| Compound | System | Method | Remark | Result |
|---|---|---|---|---|
| GaN | arsenic-nitrogen pair ($\mathrm{As_{N}}$–$\mathrm{N_{i}}$), total magnetic moment 0 μB for q = +3 and 1 μB for q = +2 | r2SCAN | it has rearranged away from the named sites; one charge is never the lowest (negative U) | offset ΔQ of the potential energy curve minima for charge states +3 and +2 12.52 amu^½ Å; largest atomic displacement between the +3 and +2 charge states 0.96 Å |
| GaAs | interstitial arsenic ($\mathrm{As_{i}}$), total spin moment of 1 μB in the 0 charge state and 0 μB in the -1 charge state, with a metastable structure in the 0 charge state | r2SCAN | - | offset ΔQ of the potential energy curve minima for charge states 0 and -1 7.65 amu^½ Å; largest atomic displacement between the 0 and -1 charge states 0.35 Å |